- TlAg6Te4 (I4/mmm), (001) surface: RPBE adsorption energy of OOH by RPBE 4.38 eV